trigonal MnLiTlRbH6 (P3m1)
functional: rSCAN
remark: doubtful: it includes the strain energy of another functional's geometry
ΔH_mix relative to Tl2LiMnH6 (P-3m1) and Rb2LiMnH6 (P-3m1): -2.729 meV atom⁻¹